Calculated properties

Ru segregated at the fcc Ir Σ5 (310)[001] symmetric tilt GB, GB solute coverage = 1.07 atoms nm⁻²
functional: GGA-PBEsol
remark: the same calculation in r2SCAN missed its lab check
segregation energy from its most stable site in bulk Ir (negative if bound) (most stable site): -0.06 eV

the reaction Si2Cl6* → 2 SiCl3* on Si-terminated NbSi2(10-12) precovered with 6.5 CH3 per nm², 1.53 nm² cell
functional: RPBE//rev-vdW-DF2
remark: the surface itself rearranges; the layer rearranges into a higher form than its reference, and a lower one may exist; may include a further rebuilding of the surface; further bonds break past the saddle; the reactant is unbound in this method, so this means little
activation barrier from the adsorbed reactant: 3.43 eV

free-standing (011) slab of polar orthorhombic (Pca21) ZrO2 with 8 cation layers, polar axis ∥ c, surface O-to-F exchange (2 F per O) at a coverage of 3 exchanged O per 38 Å² on each face
functional: one-shot HSE06 on r²SCAN+rVV10 orbitals and geometries
remark: not checked against measurements; the k-mesh can miss a band edge
electron affinity (from the bulk band edge, polarization's positive face): 4.12 eV
electron affinity (from the bulk band edge, polarization's negative face): 4.48 eV

unsupported 6-cation-layer slab model of the rutile (P42/mnm) TiO2 (110) surface, 2×1 cell, bare, 2 In and 1 V_O per 38 Å² cell with In substituted for Ti, dopants in the middle layers
functional: one-shot HSE06 on r²SCAN+rVV10 orbitals and geometries
remark: not checked against measurements; the k-mesh can miss a band edge
ionisation energy (face with the higher vacuum level): 8.40 eV
ionisation energy (face with the lower vacuum level): 8.16 eV